lutetium scandium tantalum oxide (LuScTa2O8) [P2], Nb replacing Ta (Nb_Ta) (site 1 of 2), sublattice concentration 1/4; PBE (remark: doubtful); substitution energy 0.7 eV
Sn2HfGeN4 [Cm], In replacing Ge (In_Ge), sublattice concentration 1/4; SCAN (remark: doubtful: it includes the strain energy of another functional's geometry); substitution energy 1.3 eV
Ga7P6As [Cm], Ge substituting for Ga (site 2 of 4), 1 in 14; SCAN (remark: doubtful: it includes the strain energy of another functional's geometry); substitution energy 1.8 eV
In2GaTe2Se [P3m1], Ge replacing Ga (Ge_Ga), sublattice concentration 1/4; optB88-vdW (remark: doubtful: it includes the strain energy of another functional's geometry); substitution energy 0.4 eV
GaAl2BP4 [Pmm2], Ge substituting for B, 1 in 4; r²SCAN (remark: doubtful); substitution energy -0.3 eV
β-antimony telluride [C2/m], Sn replacing Sb (Sn_Sb) (site 2 of 2), sublattice concentration 1/12; PBEsol; substitution energy -0.3 eV
NaLiAsPN4 [I-4], S replacing N (S_N), sublattice concentration 1/16; PBEsol+D3(BJ) (remark: doubtful: it includes the strain energy of another functional's geometry); substitution energy 1.7 eV
indium gallium aluminum nitride (InGa3Al2N6) [Pm], Pb replacing Al (Pb_Al) (site 2 of 2), sublattice concentration 1/4; r²SCAN; substitution energy 6.2 eV
wurtzite indium nitride [P63mc], C replacing N (C_N), -1.5% (0001) epitaxial strain, dopant fraction 1/18; SevenNet-l3i5 (machine-learned potential); substitution energy 2.3 eV
rock-salt titanium nitride, P replacing N (P_N), sublattice concentration 1/16; rSCAN (remark: doubtful: it includes the strain energy of another functional's geometry); substitution energy 4.4 eV
NbSiC2 [P63mc], Ta replacing Nb (Ta_Nb), sublattice concentration 1/8; PET-OMat-S (machine-learned potential); substitution energy -0.2 eV
Ga5AlN4As2 [P3m1], C replacing N (C_N) (site 2 of 4), sublattice concentration 1/12; r²SCAN (remark: doubtful); substitution energy 0.8 eV
Hf2Zr2CN3 [R3m], Sc replacing Zr (Sc_Zr) (next to 3 C and 3 N), sublattice concentration 1/8; PET-OMAD-S (machine-learned potential); substitution energy 0.0 eV
RbMgBO3 [P63/mmc], Ge replacing B (Ge_B), sublattice concentration 1/6; r²SCAN; substitution energy 4.0 eV
K2NiF4-type Rb2MgF4, Na replacing Mg (Na_Mg), sublattice concentration 1/5; PBEsol; substitution energy 5.8 eV
Ag3Sb [Pmm2], Zn substituting for Ag (site 3 of 3), 1 in 24; LDA; substitution energy 0.1 eV
SbBN2 [P-3m1], O replacing N (O_N) (next to 3 Sb), sublattice concentration 1/16; r2SCAN+rVV10 (remark: doubtful: it includes the strain energy of another functional's geometry); substitution energy -2.9 eV
MgSnSb2 [R3m], B substituting for Sn, 1 in 7; PET-OMat-S (machine-learned potential); substitution energy 2.0 eV
molybdenum indium telluride (Mo3InTe3) [P63/m], Pb replacing In (Pb_In), sublattice concentration 1/4; PBEsol; substitution energy 0.5 eV
cubic perovskite barium stannate, Sr replacing Ba (Sr_Ba), sublattice concentration 1/7; vdW-DF-C09 (remark: doubtful: it includes the strain energy of another functional's geometry); substitution energy 0.3 eV
tantalum niobium carbide (Ta2NbC3) [I4/mmm], N replacing C (N_C) (next to 4 Nb and 2 Ta), sublattice concentration 1/15; PET-OMAD-S (machine-learned potential); substitution energy -1.2 eV
barium nitride (Ba3N) [P63/mcm], Y replacing Ba (Y_Ba), sublattice concentration 1/18; PBEsol; substitution energy -0.4 eV
HfZr2S2Se4 [P3m1], Bi replacing Se (Bi_Se) (site 3 of 4), sublattice concentration 1/16; PBE (remark: doubtful: it includes the strain energy of another functional's geometry); substitution energy 2.6 eV
B32 LiZn, Ga replacing Zn (Ga_Zn), sublattice concentration 1/16; PBE; substitution energy -0.3 eV